Simulation summary

At the ωB97M-V//ωB97X-D3(BJ) level, the gas-phase dissociation MoCl2(OEt)⁺ → MoCl(OEt) + Cl⁺ (remark: not checked against measurements) shows a ΔE_diss(0 K) of 9.27 eV.

At the r²SCAN level, a Si substitutional on Ge adjacent to an O monovacancy (Si_{Ge}–V_{O}) in argutite (GeO₂) (charge 0, atom: Ge with 5 O at 1.90 to 1.95 Å, 1.7 Å from the defect) (remark: the vacancy's electrons may be shared out unevenly) shows a ground-state Bader charge of Ge of 1.98 e and a Δq_Bader(Ge) relative to the pristine bulk of -0.60 e.

At the HSE06-D3(BJ)//r²SCAN+rVV10 level, the reaction Ga* + 3 F* + 2 HCl(g) → Ga vacancy + GaFCl2(g) + 2 HF(g) at a top Ga atom (originally bonded to 5 F) on amorphous GaF3 (1.39 nm² cell) (remark: r2SCAN+rVV10 missed its lab check on which materials etch; one site of one small amorphous model) shows an overall energy of reaction per atom etched of 1.86 eV.

At the HSE06 on r²SCAN geometries level, an O atom (bonded to 2 Ga and 1 Zn at 1.81 to 1.99 Å) (the highest in coupling of 3 such) in amorphous gallium-zinc oxide (2:1 Ga:Zn) (quenched structure 1, no defects) (remark: such values missed their lab check; a learned potential made the glass) shows a NQCC C_Q for ¹⁷O of 5.73 MHz.

At the transition-state theory on optB88-vdW//r²SCAN+rVV10 level, the reaction Ru(chd)(CO)3 → Ru(chd)(CO)2* + CO (Ru(chd)(CO)3 = tricarbonyl(1,3-cyclohexadiene)ruthenium) at a full inhibitor layer of (dimethylamino)trimethylsilane (bound by SiMe3(NMe2) + H* → SiC3H9* + C2H7N; 2.8 per nm²), less one molecule per cell, on amorphous SiO2 with 4.1 OH per nm² (1.45 nm² cell, gas at 10 Pa) (remark: not checked against measurements; one patch of a glass that a learned potential made; the slab has a lower form; with estimated vibrations) shows an Arrhenius Ea of the reaction from the adsorbed state at 250 °C of 1.61 eV, a log k (base 10, k in s⁻¹) for the surface reaction from the adsorbed state at 250 °C of -1.5 and a log10 γ (γ = reaction probability per collision) at 250 °C of -12.4.

At the r²SCAN on r²SCAN+rVV10 geometries level, free-standing rs-MgO(110) (bulk space group Fm-3m, thickness of 10 cation layers) ((2×2) surface cell of 50 Å², 2 HCl adsorbed per side) (remark: not checked against measurements; sensitive to the arrangement of H) shows an absolute vacuum-level difference between the two surfaces of 0.00 eV.

At the rev-vdW-DF2 level, SiF/PtSi(011), Si-terminated (axes b < a < c) (surface cell area 1.58 nm²) (remark: not checked against measurements; the surface itself rearranges; at best metastable in rev-vdW-DF2; a forced packing, past saturation) shows an integral formation energy per adsorbate at 12.7 nm⁻² coverage, vs. HF(g), SiH₄(g) and H₂(g) of -0.99 eV.

According to r²SCAN+rVV10, the band of the bend of OH bonded to Hf and Zr (the 2nd highest in wavenumber of 3 such; one mode per cell) at the reacting site after the step O-H* + HfCl4 → O-HfCl3* + HCl on OH-terminated monoclinic ZrO₂(1̄11) (4.5 bridging OH nm⁻²) (cell area 1.3 nm²) (remark: such values missed their lab check in r2SCAN+rVV10; the product may have lower forms; less sure, as it couples to atoms that were held) has an ω_harm of 597 cm^-1.